DFT results

the potassium thallium chloride K₂Tl₃Cl₅ in C2/m, #12 was studied in r2SCAN+rVV10 shifted to the HSE06 gap, where its n_∞ equals 1.91, its electronic dielectric constant equals 3.65, its refractive index at 589 nm equals 1.98, its Δn(λ → ∞) equals 0.093, its birefringence (λ = 589 nm) equals 0.098 and its Abbe number equals 18. Within r2SCAN meta-GGA, the Y-Mg-Cu-Ag compound YMgCuAg in F-43m, #216 is found to have a free-carrier plasma frequency of 5.55 eV, an RMS Fermi velocity of 5.93 ×10⁵ m/s and a ρλ of 10.1 ×10⁻¹⁶ Ω m². Within r2SCAN meta-GGA, the La-Au compound La₅Au₃ in P6₃/mcm, #193 is found to have a La 5d partial density of states at the Fermi level per eV per La atom of 1.09, a La 4f partial density of states at the Fermi level per eV per La atom of 0.12 and an Au 5d partial density of states at the Fermi level per eV per Au atom of 0.084. Within r2SCAN+U, NaCeP₄O₁₂ in P2₁/c, #14 is found to have a shortest P–O distance of 1.48 Å, a shortest Na–O distance of 2.37 Å and a shortest Ce–O distance of 2.43 Å.